Al2CuMn [#123]
functional: r²SCAN
Fermi-level DOS projected onto Mn 3d orbitals (per eV per Mn atom): 0.55
Fermi-level DOS projected onto Cu 3d orbitals (per eV per Cu atom): 0.055
Fermi-level DOS projected onto Al 3p orbitals (per eV per Al atom): 0.20

HoBaLiTe3 [#63]
functional: r2SCAN+rVV10 shifted to the HSE06 gap
refractive index at 589 nm for light polarized along a: 3.17
refractive index n along [010] at λ = 589 nm: 2.88
c-axis refractive index at 589 nm: 2.92

In2BaCs2Br6 [#12]
functional: r2SCAN+rVV10 shifted to the HSE06 gap
long-wavelength refractive index: 1.88
high-frequency dielectric constant ε∞: 3.53
index of refraction at 589 nm: 1.98
long-wavelength birefringence: 0.177
double refraction for 589 nm light: 0.281
constringence: 10

InNi5Eu [#166]
functional: r²SCAN
remark: metallic, and in good metals electrons carry most of the heat
B/G ratio: 2.41
longitudinal speed of sound: 4.65 km s⁻¹
transverse speed of sound: 2.40 km s⁻¹
average sound velocity: 2.69 km s⁻¹
Debye temperature TD: 329 K
minimal lattice thermal conductivity (k_min): 0.89 W m-1 K-1

RuPt3Ba2O12 [#166]
functional: r²SCAN
volume magnetization μ0M: 0.082 T
electron spin polarisation at εF: 44 %

Cu3Ag [C2/m]
functional: r²SCAN
closest Cu–Cu contact distance: 2.47 angstrom
dNN(Cu–Ag): 2.60 angstrom

hexagonal Laves phase Cr2Hf
functional: r²SCAN
enthalpy of formation: 0.11 eV/atom

In2Cu9Y [#166]
functional: r²SCAN
Fermi-level DOS projected onto Y 4d orbitals (per eV per Y atom): 1.01
Fermi-level DOS projected onto Cu 3d orbitals (per eV per Cu atom): 0.12
Fermi-level DOS projected onto In 5s orbitals (per eV per In atom): 0.066
Fermi-level DOS projected onto In 5p orbitals (per eV per In atom): 0.48